With non-spin-polarized r2SCAN+rVV10//rev-vdW-DF2 in VASP, we obtain for the elementary step Ru(C2H5)* + * → Ru* + C2H5* on Ru(0001) (remark: the same calculation in rev-vdW-DF2 missed its lab check; these minima needn't be the lowest) a forward barrier from the local minimum just before the transition state of 0.325 eV and a reverse barrier from the local minimum just after the transition state of 0.080 eV.
With DFT-r2SCAN, we obtain for a Zn atom (bonded to 5 O; 3.34 Å from the defect) at an O vacancy holding one H (charge -1; as H on metal; the missing O was bonded to 2 In and 2 Zn; nearest metals Zn at 1.9 Å, Zn at 2.0 Å, In at 2.2 Å, In at 2.4 Å and Zn at 3.3 Å) in amorphous In-Zn oxide (In:Zn = 1:2) (remark: not checked against measurements; a learned potential made the glass; it may ionize in a larger cell; metals trap two of the electrons, and in HSE06 such forms are almost never as stable as charge +1; without the cell's charged background, about 0.2 eV higher per unit of positive charge; with the core hole its sign may differ) an initial-state Zn 1s binding-energy shift (relative to its element's mean in the defect-free film) of 0.00 eV and an initial-state Zn 1s binding-energy shift (relative to the same atom without the defect) of 0.11 eV.